DFT results

formula & symmetry & method & result \\
\hline
Ca1 S3 Sn2 & I4/mmm, #139 & r²SCAN shifted to the HSE06 gap & calculated onset above band gap 0.03 eV; onset of direct absorption at 10 per μm 1.36 eV; direct absorption at 589 nm 40 per μm; efficiency of an ideal solar cell 0.5 μm thick by direct absorption 16.2 % \\
Ba3In2As4 & C2/m & r²SCAN+rVV10 shifted to the HSE06 gap & calculated onset above band gap 0.27 eV; onset of direct absorption at 10 per μm 1.95 eV; direct absorption at 589 nm 26 per μm; efficiency of an ideal solar cell 0.5 μm thick by direct absorption 10.6 % \\
Au9 Sn2 Sr1 & R-3m, #166 & r²SCAN & width of hyperbolic range 0.00 eV; mean interband ε2 from 800 to 2500 nm 50 \\
Ca1 O4 V2 & Fddd, #70 & r²SCAN+U & quadrupole coupling size (V) 9.14 MHz; highest NQR line (V) 1.93 MHz; field gradient Vzz (O) -3.47 ×10²¹ V/m²; field gradient's asymmetry (O) 0.14; quadrupole coupling size (O) 2.15 MHz; highest NQR line (O) 0.642 MHz \\
C3H3LiMnO6 & P2_13, #198 & r²SCAN+U+rVV10 & elastic constant (C11) 40.3 GPa; elastic constant (C12) 6.3 GPa; elastic constant (C44) 9.8 GPa \\
Al4 Co1 & Cmmm, #65 & r²SCAN & nearest neighbours (Co–Al) 2.40 Å \\
Sb2 Sn1 Zr5 & I4/mcm, #140 & r²SCAN & volume 22.3 Å³/atom \\
Ga2 Rh1 Sc2 & P4/mbm, #127 & r²SCAN & absorption of a small sphere in water (400 to 700 nm) 16 μm²/μm³; absorption of a small sphere in water (700 to 1350 nm) 5.5 μm²/μm³ \\